{"formula": "ordered MoS0.5Se1.5", "sg": "No. 26", "xc": "optB86b-vdW", "calculated band gap [eV]": 0.88}
{"formula": "CrIr5", "sg": "P4/mmm", "xc": "PET-OMat-S (machine-learned potential)", "incompressibility [GPa]": 313}